Simulation summary

At the DFT (PBEsol) level, Al substituting for B (site 6 of 6) in B<sub>6</sub>As<sub>5</sub>Sb (space group Pm) (sublattice concentration 1/24) shows a substitution energy of 0.7 eV.
According to r2SCAN meta-GGA, the (101) facet of ZnTi<sub>5</sub>Sb<sub>2</sub> (space group I4/mcm) (t<sub>film</sub> = 4.6 Å) has a surface energy γ of 1.5 J/m2.
At the r2SCAN meta-GGA level, the (10-10) surface of SrPd2In (space group P63/mmc) (4.0 Å film) shows a surface energy γ of 1.1 J/m2.
According to r2SCAN meta-GGA, a (111) film of Mg8SiSn3 (about 12 Å thick, with Hg for the outermost Mg) (remark: doubtful) has a work function of 4.0 eV.
At the optB88-vdW level, a neutral Se interstitial in La2SeF2Cl2 (space group R-3m) (28-atom cell) shows a calculated widest gap in the density of states around E<sub>F</sub> of 1.608 eV and a calculated energy of the lowest unoccupied state relative to the highest occupied state of 1.608 eV.
According to HSE06 hybrid DFT, V<sub>2</sub>Hf<sub>2</sub>C<sub>3</sub> (space group C2/m) has a DOS near E<sub>F</sub> (about ±0.4 eV) of 0.286 states/eV per atom.
At the MS0 level, Si substituting for Al (site 2 of 3) in SrGa2Al6 (space group P4/mmm) (1 in 24) shows a DOS near E<sub>F</sub> (about ±0.4 eV) of 0.424 states/eV per atom.
According to HSE06 hybrid DFT, a neutral Bi-on-Te antisite (3-fold site) in a sheet of Bi2Sb2Se3Te3 (20-atom cell) (remark: doubtful) has an ionisation energy of 5.1 eV.